First-principles data

compound  space group  method  volume [Å³/atom]
Ta3Ga2  #127  r2SCAN  16.4